Calculated properties

Ba3CuU2S9 in Cm
functional: r²SCAN+rVV10
electron m* at 4° relative to [101]: 1.9 m₀
effective mass of electrons along the crystallographic b axis: 11 m₀
electron m* at 15° relative to [10−1]: 13 m₀

Ag₆MgMo₁₀O₃₃ in P1
functional: r²SCAN+U
me* (15° from [001]): 12 m₀
electron effective mass m* along a direction tilted 14° from the reciprocal axis a*: 20 m₀
electron effective mass m* along a direction tilted 10° from the reciprocal axis b*: 44 m₀

CaCrTeO₆ in P-31c
functional: DFT-r2SCAN
electron mass m* in the basal (ab) plane: 33 m₀

In₂CrSnCl₆ in P-1
functional: r²SCAN+U+rVV10
effective mass of electrons along the crystallographic b axis: 1.4 m₀
electron effective mass in a direction tilted 8 degrees from the a axis: 12 m₀

Rb₆H₅Cl in C2/m
functional: r²SCAN+rVV10
electron effective mass along a direction 6° from the reciprocal axis c*: 0.80 m₀
electron effective mass in a direction tilted 6 degrees from the a axis: 0.86 m₀
effective mass of electrons along the crystallographic b axis: 0.93 m₀

Hg₁₁Ga₄As₄Br₁₆ in C2/m
functional: r²SCAN+rVV10
me* (⊥ ab): 0.16 m₀
conduction-band effective mass along a: 0.35 m₀
effective mass of electrons along the crystallographic b axis: 0.37 m₀

RbBiCl₁₄ in P1
functional: r²SCAN+rVV10
electron effective mass in a direction tilted 6 degrees from the a axis: 9.2 m₀
electron effective mass along a direction 9° from the reciprocal axis c*: 19 m₀

SrPb2HgF8 in Pmmm
functional: DFT-r2SCAN
conduction-band effective mass along a: 0.72 m₀
effective mass of electrons along the crystallographic b axis: 0.99 m₀
me* along c: 1.3 m₀

ordered ZnSe₀.₂₅S₀.₇₅ in R3m
functional: DFT-r2SCAN
electron mass m* in the basal (ab) plane: 0.19 m₀
me* along c: 0.19 m₀

Pt₂ZrO₆ in P-31m
functional: DFT-r2SCAN
electron mass m* in the basal (ab) plane: 1.3 m₀
me* along c: 0.69 m₀

C₁₆H₁₂BrNO₂ in P-1
functional: r²SCAN+rVV10
electron effective mass in a direction tilted 21 degrees from the a axis: 2.5 m₀
electron m* at 9° relative to [1−11]: 3.8 m₀
electron m* at 2° relative to [1−1−1]: 13 m₀

BaCe2CuS5 in I4/mcm
functional: DFT-r2SCAN
electron mass m* in the basal (ab) plane: 9.5 m₀
me* along c: 28 m₀

RbK₂Sn₂Cl₇ in Imm2
functional: r²SCAN+rVV10
conduction-band effective mass along a: 0.23 m₀
me* along c: 1.9 m₀

Mn3Fe4V6O24 in P-1
functional: r²SCAN+U
electron m* at 10° relative to [111]: 6.3 m₀
electron effective mass at 14° from the b axis: 12 m₀

Ni2Mn3O8 in Pmn21
functional: r²SCAN+U
conduction-band effective mass along a: 1.2 m₀
me* along c: 1.3 m₀
effective mass of electrons along the crystallographic b axis: 3.1 m₀

C₁₅H₁₇ClO in P2₁
functional: r²SCAN+rVV10
electron m* at 17° relative to [10−1]: 2.9 m₀
effective mass of electrons along the crystallographic b axis: 13 m₀
electron m* at 7° relative to [101]: 14 m₀

KMn₂O(HPO₄)(PO₄) in P2₁/m
functional: r²SCAN+U
electron effective mass in a direction tilted 2 degrees from the a axis: 1.4 m₀
effective mass of electrons along the crystallographic b axis: 1.5 m₀
electron effective mass along a direction 2° from the reciprocal axis c*: 5.7 m₀

C₁₂H₁₅N₃S in P-1
functional: r²SCAN+rVV10
electron m* at 19° relative to [110]: 0.70 m₀
electron effective mass in a direction tilted 22 degrees from the a axis: 2.7 m₀
electron effective mass along a direction 12° from the reciprocal axis c*: 7.4 m₀

CsBiCuCl₆ in C2
functional: r²SCAN+rVV10
electron m* at 10° relative to [101]: 4.6 m₀
effective mass of electrons along the crystallographic b axis: 9.9 m₀
electron m* at 6° relative to [10−1]: 16 m₀

PrGdAg₂O₄ in P-3m1
functional: DFT-r2SCAN
electron mass m* in the basal (ab) plane: 0.87 m₀
me* along c: 0.42 m₀

Sr2TbInS5 in Cmc21
functional: DFT-r2SCAN
conduction-band effective mass along a: 0.25 m₀
me* along c: 0.41 m₀
effective mass of electrons along the crystallographic b axis: 1.2 m₀

RbKSn₂Br₆ in R3
functional: r²SCAN+rVV10
electron mass m* in the basal (ab) plane: 1.1 m₀
me* along c: 0.93 m₀

C₄H₆N₃NaO₆ in P2₁/c
functional: r²SCAN+rVV10
electron effective mass in a direction tilted 2 degrees from the a axis: 2.8 m₀
electron effective mass along a direction 2° from the reciprocal axis c*: 31 m₀
effective mass of electrons along the crystallographic b axis: 32 m₀

CuNiGe₂O₆ in C2/c
functional: r²SCAN+U
me* along c: 3.6 m₀
effective mass of electrons along the crystallographic b axis: 20 m₀
me* (⊥ bc): 46 m₀